DFT results

With harmonic transition-state theory on r²SCAN+rVV10//rev-vdW-DF2, we obtain for the reaction Rh(MeCp)(chd)* + O* → Rh(MeCp)* + cyclo[CH(O)CH2CH2CHCHCH]* on Rh(111) precovered with 7.6 O per nm² (1.57 nm² cell, chd: 1,3-cyclohexadiene) (remark: the same calculation in rev-vdW-DF2 missed its lab check on clean surfaces' barriers; includes a transfer of charge that depends on the cell, and is probably overstated; the layer has a lower arrangement that the search missed; the layer rearranges into a higher form than its reference, and a lower one may exist; the search may have missed a lower arrangement of the layer; the path may rise further; only an estimate, as no saddle converged; the slab's lower magnetic state isn't used; may be too fast, as any rise to the separated fragments isn't counted) a log10 of the forward rate constant in s⁻¹ (200 °C, per site at unit coverages) of -1.6, a log10 of the forward rate constant in s⁻¹ (300 °C, per site at unit coverages) of 0.9 and a log10 of the forward rate constant in s⁻¹ (400 °C, per site at unit coverages) of 2.6.
Calculations on the reaction Ru(CH3)Cp(CO)2* → Ru(cyclo[CCHCHCHCH])(CH3)(CO)2* + H* on Ru(0001) precovered with 1.9 (Cp) per nm² (slab cell with a surface area of 1.59 nm²) with harmonic transition-state theory on optB88-vdW//rev-vdW-DF2 (remark: the same calculation in rev-vdW-DF2 missed its lab check on clean surfaces' barriers; may be too fast, as any rise to the separated fragments isn't counted) yield a log10 of the forward rate constant in s⁻¹ (200 °C) of 9.4, a log10 of the forward rate constant in s⁻¹ (300 °C) of 9.9, a log10 of the forward rate constant in s⁻¹ (400 °C) of 10.4 and a log10 of the reaction probability per collision from the gas (300 °C, if the layer doesn't block it) of 0.0.